First-principles data

| compound | space group | case | theory | remark | result |
|---|---|---|---|---|---|
| MnCuLaGe2 | #119 | - | PBEsol | - | lowest optical phonon at the zone centre (negative if imaginary) 90.07 cm⁻¹ |
| Sn2CuAu2Co | #71 | - | r2SCAN | not the ground state; doubtful | energy of formation 0.0 eV per atom |
| AlHfTaO6 | P42nm | - | MACE-MPA-0+D3(BJ) (machine-learned potential) | - | lowest optical phonon at the zone centre (negative if imaginary) 63.06 cm⁻¹ |
| TiAgKF6 | #149 | - | LDA | doubtful | mean electron mass 4.03 electron masses |
| Al2Pt2CoLa | #66 | - | PET-OMat-S (machine-learned potential) | - | shear modulus (Hill average) 70.32 GPa; Young's modulus (Hill average) 179.4 GPa; highest zone-centre vibration of the computed cell 402.6 cm⁻¹; Poisson's ratio (Hill average) 0.276; longitudinal speed of sound in a polycrystal 4.729 km/s; transverse speed of sound in a polycrystal 2.633 km/s |
| Hg2CdMgSe4 | #121 | +1.6% uniaxial strain along [100], other dimensions held | GW (G0W0@r2SCAN) | - | calculated smallest direct gap 1.027 eV |
| SnGaAlI6 | #146 | +0.5% uniaxial strain along [1-100] | PET-OMat-S+D3(BJ) (machine-learned potential) | - | volume 40 Å³ per atom |
| Ga2MoVHf2 | #115 | - | PET-OMat-S (machine-learned potential) | - | elastic constant C44 82.08 GPa; Poisson's ratio (Hill average) 0.343 |